First-principles data

Q: What does PBEsol give for a (112̄0)-oriented surface of hexagonal SrLa (P6̄m2, #187) (t_film = 3.9 Å)?
A: The mean distance to the nearest neighbour is 3.728 Å, the distance between the film's outermost nuclei is 2.682 Å and the shortest distance between two atoms is 3.634 Å.

Q: What does PBE give for a (112̄0)-oriented surface of trigonal ScGaN₂ (P3m1, #156) (t_film = 5.1 Å)?
A: The mean distance to the nearest neighbour is 1.947 Å, the distance between the film's outermost nuclei is 3.484 Å and the shortest distance between two atoms is 1.872 Å.

Task: estimate the PBE+D3(BJ) result for a 2D sheet of monoclinic HfZrS₄ (C2/m, #12) (2-layer).
Answer: mean distance to the nearest neighbour 2.545 Å, height between the outermost atoms 8.687 Å and mean spacing of the layers 5.766 Å

Q: What does PBEsol give for the (010) surface of HfTiO4 (P21/m) (7.7 Å film)?
A: The mean distance to the nearest neighbour is 1.852 Å, the distance between the film's outermost nuclei is 6.204 Å and the shortest distance between two atoms is 1.796 Å.

Task: estimate the PBEsol result for a (110)-oriented surface of tetragonal Li₄CaN₂ (I4₁/amd, #141) (t_film = 5.3 Å).
Answer: mean distance to the nearest neighbour 1.984 Å, distance between the film's outermost nuclei 5.220 Å and shortest distance between two atoms 1.813 Å

Task: estimate the PBE result for a (010)-oriented surface of orthorhombic HfNbC₂ (Pmmn, #59) (t_film = 4.6 Å).
Answer: mean distance to the nearest neighbour 2.189 Å, distance between the film's outermost nuclei 2.309 Å and shortest distance between two atoms 2.127 Å

Task: estimate the PBE+D3(BJ) result for a sheet of InTe (R3m) (2 layers).
Answer: mean distance to the nearest neighbour 2.825 Å, height between the outermost atoms 14.31 Å and mean spacing of the layers 8.709 Å

Q: What does PBE give for the (100) surface of In3P2As (I-4m2) (4.3 Å film)?
A: The mean distance to the nearest neighbour is 2.535 Å and the shortest distance between two atoms is 2.508 Å.

Task: estimate the PBEsol result for a (111)-oriented surface of cubic RhAl₃ (Pm3̄m, #221) (t_film = 4.4 Å).
Answer: mean distance to the nearest neighbour 2.675 Å, distance between the film's outermost nuclei 2.307 Å and shortest distance between two atoms 2.667 Å

Task: estimate the PBEsol result for a (112̄0)-oriented surface of trigonal Ti₂VCN₂ (P3m1, #156) (t_film = 7.4 Å).
Answer: mean distance to the nearest neighbour 1.969 Å, distance between the film's outermost nuclei 5.991 Å and shortest distance between two atoms 1.885 Å

Task: estimate the PBE result for a (010)-oriented surface of orthorhombic Ca₂PdCd (Amm2, #38) (t_film = 8.3 Å).
Answer: mean distance to the nearest neighbour 2.873 Å, distance between the film's outermost nuclei 6.564 Å and shortest distance between two atoms 2.771 Å

Q: What does PBE give for a (100)-oriented surface of tetragonal Li₂AuNiO₄ (I4̄m2, #119) (t_film = 10.8 Å)?
A: The mean distance to the nearest neighbour is 1.981 Å, the distance between the film's outermost nuclei is 9.090 Å and the shortest distance between two atoms is 1.800 Å.